compound, space group, system, functional, distance from the O defect atom to the nearest Pd site of the perfect lattice [Å]
Pd2Al3, P-3m1, "interstitial O, having pushed one Pd off its site", r2SCAN, 1.37